| Compound | Method | C–H distance in the transition state, breaking bond [Å] | Imaginary frequency of the transition state (magnitude, rigid slab) [1/cm] | net atomic Bader charges summed over the adsorbate in the transition state [e] | ZPE correction to Ea,fwd [eV] |
|---|---|---|---|---|---|
| CHCHCCH(a) → CHCCHC(a) + H(a) on the Ir(100) facet | rev-vdW-DF2 | 1.49 | 795 | -0.61 | -0.13 |